formula & space group & system & theory & remark & result \\
\hline
Ga3Al2PSb4 & R3m & (11-20) surface, 4.2 Å film & AM05 & - & CBM depth below vacuum 3.5 eV \\
Ga3AlP3Sb & P3m1 & Ge substituting for Ga (site 2 of 6), 1 in 18 & AM05 & doubtful: it includes the strain energy of another functional's geometry & ΔE$_{sub}$ 1.0 eV \\